First-principles data

CsCl-type RuSi [Pm-3m], r2SCAN structure; LAK + Boltzmann transport with a constant mean free path (remark: the same calculation in r2SCAN missed its lab check; the mean Hall coefficient's sign depends on the scattering that is assumed); ordinary low-field Hall coefficient RH at 295 K (negative for electrons) -1.60 ×10⁻¹⁰ m³/C
α-cristobalite SiO2(101) with 4.9 single silanols per nm², etch step (*O)2(*S)SiF + HF(g) → (*O)(*S)SiF2 + *OH (HF breaking the Si-O back bond; S in place of one of the site's O neighbours), 1.63 nm² cell; ωB97M-V//r2SCAN+rVV10 (remark: not checked against measurements); adsorption energy of the reactant in the initial state, negative when bound -0.64 eV; reaction energy relative to the separated reactants 0.10 eV; ΔE_rxn (separated reactants → product, most favourable site found) -0.28 eV
step in which adsorbed H2O and adsorbed I react to give adsorbed HI and adsorbed OH on Cu(111); r2SCAN+rVV10//rev-vdW-DF2 (remark: not checked against measurements); reaction energy E_rxn, non-interacting separate adsorbates 1.65 eV
transition-state structure for vapor-phase formation of MoO(OH)Cl3 and SiCl(OSiH3)3 from MoOCl4 and Si(OH)(OSiH3)3, singlet path; second reactant: a molecular model of a lone silanol; surface modeled: silica; ωB97X-D3(BJ); magnitude of the imaginary vibrational frequency 71 cm-1; total Hirshfeld charge of the reactant 1 fragment 0.12 e